Computed values

| Formula | Space group | Method | Computed absorption onset energy minus bandgap [eV] | Absorption threshold for vertical transitions at α = 10 μm⁻¹ [eV] | Direct contribution to the absorption coefficient at 589 nm [per μm] | Ideal solar conversion efficiency of a 0.5 micron thick PV cell without phonon-assisted absorption [%] |
|---|---|---|---|---|---|---|
| Rb2CaHg2Se4 | C2/m | r2SCAN+rVV10 shifted to the HSE06 gap | 0.05 | 2.95 | 4.4 | 25.8 |